Simulation summary

CuInS₂ [#194] was studied in SevenNet-l3i5 (machine-learned potential), where its elastic constant C44 equals 3.86 GPa and its Poisson's ratio (Hill average) equals 0.391. Within PET-OMat-S+D3(BJ) (machine-learned potential), Br₆CsNaPb₂ [#123] is found to have an elastic constant C44 of 4.28 GPa, a Poisson's ratio (Hill average) of 0.306, a longitudinal speed of sound in a polycrystal of 2.725 km/s, a transverse speed of sound in a polycrystal of 1.441 km/s and an elastic Debye temperature of 137.6 K.